Calculated properties

r2SCAN run on AgCu2SbS4 (I-42m) finished: Ag 4d orbital occupancy per atom = 9.8, occupied Ag 4d band center relative to the Fermi level = -3.78 eV, Cu 3d orbital occupancy per atom = 9.7, occupied Cu 3d band center relative to the Fermi level = -2.11 eV, Sb 5s orbital occupancy per atom = 1.5, occupied Sb 5s band center relative to the Fermi level = -11.26 eV
r2SCAN run on Gd3Si2S8Cl (C2/c) finished: Cl 3p orbital occupancy per atom = 5.5, occupied Cl 3p band center relative to the valence band maximum = -1.81 eV
r2SCAN run on PrPtF7 (P2_1/c) finished: Pr 5d orbital occupancy per atom = 0.9, occupied Pr 5d band center relative to the valence band maximum = -3.74 eV, Pt 5d orbital occupancy per atom = 7.3, occupied Pt 5d band center relative to the valence band maximum = -3.15 eV, F 2p orbital occupancy per atom = 5.5, occupied F 2p band center relative to the valence band maximum = -3.23 eV
r2SCAN run on SrPd6Si4 (P-6m2) finished: Pd 4d orbital occupancy per atom = 9.3, occupied Pd 4d band center relative to the Fermi level = -4.02 eV, Si 3p orbital occupancy per atom = 2.9, occupied Si 3p band center relative to the Fermi level = -4.21 eV
r²SCAN+rVV10 run on SrTcBr6 (C2/m) finished: Tc 4d orbital occupancy per atom = 5.3, occupied Tc 4d band center relative to the valence band maximum = -2.84 eV, Br 4p orbital occupancy per atom = 5.4, occupied Br 4p band center relative to the valence band maximum = -1.83 eV
r²SCAN+rVV10 run on CsNa2Pb2Br7 (I4/mmm) finished: Cs 5p orbital occupancy per atom = 6.0, occupied Cs 5p band center relative to the valence band maximum = -7.90 eV, Pb 6s orbital occupancy per atom = 1.9, occupied Pb 6s band center relative to the valence band maximum = -6.94 eV, Pb 6p orbital occupancy per atom = 1.4, Br 4p orbital occupancy per atom = 5.5
r2SCAN run on BiZn2ScO6 (R3) finished: Sc 3d orbital occupancy per atom = 1.2, occupied Sc 3d band center relative to the valence band maximum = -2.77 eV, O 2p orbital occupancy per atom = 5.1, occupied O 2p band center relative to the valence band maximum = -2.24 eV
r2SCAN run on Ba2Au6InSi (R-3m) finished: Ba 5p orbital occupancy per atom = 6.0, occupied Ba 5p band center relative to the Fermi level = -14.25 eV, Au 5d orbital occupancy per atom = 9.7, occupied Au 5d band center relative to the Fermi level = -4.81 eV, In 5s orbital occupancy per atom = 1.4, occupied In 5s band center relative to the Fermi level = -6.47 eV
r2SCAN run on Er11In6Ge4 (I4/mmm) finished: Ge 4s orbital occupancy per atom = 1.3, occupied Ge 4s band center relative to the Fermi level = -8.34 eV, Ge 4p orbital occupancy per atom = 3.2, occupied Ge 4p band center relative to the Fermi level = -2.07 eV
r2SCAN run on cubic antiperovskite Ca3SnN finished: Sn 5s orbital occupancy per atom = 1.7, occupied Sn 5s band center relative to the Fermi level = -6.49 eV, Sn 5p orbital occupancy per atom = 4.1, occupied Sn 5p band center relative to the Fermi level = -0.89 eV, N 2p orbital occupancy per atom = 4.9, occupied N 2p band center relative to the Fermi level = -1.33 eV
r2SCAN run on YCu2Ga (P6_3/mmc) finished: Y 4d orbital occupancy per atom = 2.2, occupied Y 4d band center relative to the Fermi level = -2.38 eV, Cu 3d orbital occupancy per atom = 9.7, occupied Cu 3d band center relative to the Fermi level = -3.38 eV, Ga 4s orbital occupancy per atom = 1.2, occupied Ga 4s band center relative to the Fermi level = -6.92 eV
r2SCAN run on ScNiZn (Cmcm) finished: Sc 3d orbital occupancy per atom = 2.0, occupied Sc 3d band center relative to the Fermi level = -1.86 eV, Ni 3d orbital occupancy per atom = 8.9, occupied Ni 3d band center relative to the Fermi level = -1.98 eV, Zn 3d orbital occupancy per atom = 9.9, occupied Zn 3d band center relative to the Fermi level = -7.42 eV